Calculated properties

MoNiP₈ (P3̄1c), (101̄1) slab, top layer 3 P, then P by r2SCAN meta-GGA -> vacuum work function 5.15 eV